{"formula": "AgSbBr₄", "case": "freestanding sheet", "xc": "AM05", "E_vac − E_VBM [eV]": 5.80}
{"formula": "HfSn₃S₄Se₄", "case": "freestanding sheet", "xc": "GGA-PBE", "remark": "doubtful", "E_vac − E_VBM [eV]": 6.04}